* β1-PdZn, -0.8% uniaxial strain parallel to [001]: rVV10 lowest zone-centre optic mode frequency (negative when imaginary) 163.7 1/cm
* monoclinic Ti₂SiGe [P2/m], -2.4% uniaxial strain parallel to [100]: PBE cell length a 2.806 Å, lattice parameter b 3.820 Å, length of lattice vector c 5.768 Å, crystallographic density Dx 5.353 g/cm³, average distance from each atom to its closest neighbor 2.628 Å, shortest center-to-vertex distance in the Si coordination polyhedron 2.607 Å
* tetragonal Pb₂SSe [P4/nmm], biaxially strained by +1.5% in the (001) plane: PET-MAD-S 1.6 (machine-learned potential) mean atomic volume 28.9 Å³ per atom
* tetragonal strontium calcium zirconium oxide (SrCaZr₂O₆) [I4̄2m]: PBE cell length a 5.737 Å, length of lattice vector c 8.335 Å, crystallographic density Dx 4.917 g/cm³, average distance from each atom to its closest neighbor 2.186 Å